Computed values

Within GGA-PBEsol, C54 titanium disilicide (space group Fddd) (uniaxial ε_[010] = +2%, ε⊥ = 0) is found to have a mean nearest-neighbor separation of 2.529 Å, a minimum first-shell coordination distance d_min of Si of 2.522 Å and a longest Si bond length in the first coordination shell of 2.811 Å.
WMoS2Se2 (space group Pm) (+3% biaxial strain in the (001) plane, other dimensions held) was studied in r2SCAN+D3(BJ), where its mean nearest-neighbor separation equals 2.464 Å, its minimum first-shell coordination distance d_min of Mo equals 2.429 Å and its longest Mo bond length in the first coordination shell equals 2.558 Å.
chromium molybdenum oxide (CrMoO₆) (space group Pm) (with the lattice vectors of WMoO₆) was studied in rVV10 (remark: doubtful), where its mean nearest-neighbor separation equals 1.739 Å and its average nearest-neighbor distance at the 5-coordinate Cr site equals 1.879 Å.
wurtzite-stannite CZGeS (space group Pmn2₁) (with the lattice vectors of Cu₂ZnSnS₄) was studied in GGA-PBEsol, where its mean nearest-neighbor separation equals 2.303 Å and its average nearest-neighbor distance at the 4-coordinate Ge site equals 2.294 Å.
A 2D sheet of VNBr (with the lattice vectors of NbNBr) was studied in GGA-PBE, where its mean nearest-neighbor separation equals 2.212 Å, its distance between the outermost atomic planes equals 2.357 Å and its average nearest-neighbor distance at the 3-coordinate V site equals 1.969 Å.
MgGeN2 (space group R3m) (+2% biaxial strain in the (0001) plane, other dimensions held) was studied in GGA-PBE, where its mean nearest-neighbor separation equals 1.913 Å, its minimum first-shell coordination distance d_min of Mg equals 2.036 Å and its longest Mg bond length in the first coordination shell equals 2.182 Å.
Within GGA-PBE, LaTaN₂F₂ (space group Cmc2₁) (+2.25% shear, axes [001] and [010]) is found to have a mean nearest-neighbor separation of 2.094 Å, a minimum first-shell coordination distance d_min of La of 2.507 Å and a longest La bond length in the first coordination shell of 2.698 Å.
Within GGA-PBE, niobium oxide (Nb₅O₁₂) (space group C2) (+1.6% (100) biaxial strain, out-of-plane dimension fixed) is found to have a mean nearest-neighbor separation of 1.862 Å, a minimum first-shell coordination distance d_min of Nb of 1.818 Å and a longest Nb bond length in the first coordination shell of 2.247 Å.
Within GGA-PBEsol, magnesium cadmium oxide (Mg₅CdO₆) (space group Cm) (with the lattice vectors of Mg₅ZnO₆) is found to have a mean nearest-neighbor separation of 1.992 Å and an average nearest-neighbor distance at the 5-coordinate Cd site of 2.165 Å.
A 2D sheet of magnesium diiodide (MgI₂) (uniaxial strain of +1.6% in the sheet plane, transverse to the shortest primitive vector, no Poisson relaxation) was studied in GGA-PBEsol, where its mean nearest-neighbor separation equals 2.911 Å, its distance between the outermost atomic planes equals 3.313 Å, its minimum first-shell coordination distance d_min of I equals 2.911 Å and its longest I bond length in the first coordination shell equals 2.931 Å.
GeSi₃O₈ (space group P2/m) (uniaxial ε_[100] = +3%, ε⊥ = 0) was studied in GGA-PBEsol, where its mean nearest-neighbor separation equals 1.802 Å, its minimum first-shell coordination distance d_min of Si equals 1.778 Å and its longest Si bond length in the first coordination shell equals 1.850 Å.
Within GGA-PBEsol, indium gallium nitride (In₃GaN₄) (space group Cm) (+2.4% (100) biaxial strain, out-of-plane dimension fixed) is found to have a mean nearest-neighbor separation of 2.079 Å, a minimum first-shell coordination distance d_min of Ga of 1.988 Å and a longest Ga bond length in the first coordination shell of 2.078 Å.
titanium niobium nitride (Ti₂NbN₃) (space group Pmmm) (+1.5% shear, axes [001] and [010]) was studied in r²SCAN, where its mean nearest-neighbor separation equals 2.137 Å, its minimum first-shell coordination distance d_min of N equals 2.098 Å and its longest N bond length in the first coordination shell equals 2.177 Å.
strontium titanium trioxide (SrTiO₃) (space group Imma) (-2.4% (001) biaxial strain, out-of-plane dimension fixed) was studied in GGA-PBE, where its mean nearest-neighbor separation equals 2.067 Å, its minimum first-shell coordination distance d_min of Ti equals 1.933 Å and its longest Ti bond length in the first coordination shell equals 1.954 Å.
orthorhombic magnesium silicon nitride (space group Pna2₁) (+1% (010) biaxial strain, out-of-plane dimension fixed) was studied in GGA-PBE, where its mean nearest-neighbor separation equals 1.845 Å, its minimum first-shell coordination distance d_min of N equals 1.753 Å and its longest N bond length in the first coordination shell equals 1.781 Å.
Be10ZnCdO12 (space group P1) (+3% biaxial strain in the (010) plane, other dimensions held) was studied in GGA-PBE, where its mean nearest-neighbor separation equals 1.692 Å, its minimum first-shell coordination distance d_min of Be equals 1.597 Å and its longest Be bond length in the first coordination shell equals 2.023 Å.
Within r²SCAN, actinium(III) chloride (AcCl₃) (space group P6₃/m) (with the lattice vectors of AcBr₃) is found to have a mean nearest-neighbor separation of 3.119 Å and an average nearest-neighbor distance at the 3-coordinate Cl site of 3.138 Å.
A 2D sheet of Zr₂SSe₃ (with the lattice vectors of Mo₂SSe₃) was studied in GGA-PBEsol, where its mean nearest-neighbor separation equals 2.510 Å, its distance between the outermost atomic planes equals 3.741 Å and its average nearest-neighbor distance at the 6-coordinate Zr site equals 2.609 Å.
Within GGA-PBEsol, indium gallium aluminum phosphide (In₃GaAl₂P₆) (space group P3m1) (+1.12% shear, axes [112̄0] and [0001]) is found to have a mean nearest-neighbor separation of 2.424 Å, a minimum first-shell coordination distance d_min of Al of 2.354 Å and a longest Al bond length in the first coordination shell of 2.426 Å.
tungsten molybdenum oxide (WMoO₅) (space group Amm2) (+3.6% (001) biaxial strain, out-of-plane dimension fixed) was studied in r²SCAN, where its mean nearest-neighbor separation equals 1.941 Å, its minimum first-shell coordination distance d_min of O equals 1.842 Å and its longest O bond length in the first coordination shell equals 2.505 Å.
Within GGA-PBE, Ni₆PSn₂ (space group P6̄2m) (with the lattice vectors of Ni₆BSn₂) is found to have a mean nearest-neighbor separation of 2.328 Å and an average nearest-neighbor distance at the 9-coordinate P site of 2.256 Å.
Within GGA-PBEsol, molybdenum chromium nitride (Mo₃CrN₄) (space group P2/m) (+3% (001) biaxial strain, out-of-plane dimension fixed) (remark: doubtful) is found to have a mean nearest-neighbor separation of 2.136 Å, a minimum first-shell coordination distance d_min of Mo of 2.142 Å and a longest Mo bond length in the first coordination shell of 2.218 Å.
Ba2Bi2Te5 (space group P-3m1) (on the lattice of Pb2Bi2Te5) was studied in rVV10, where its mean nearest-neighbor separation equals 3.208 Å and its average nearest-neighbor distance at the 3-coordinate Ba site equals 3.276 Å.
Ge₃C (space group Pmn2₁) (with the lattice vectors of Si₃C) was studied in GGA-PBEsol, where its mean nearest-neighbor separation equals 1.940 Å and its average first-shell bond length around the Ge site equals 1.951 Å.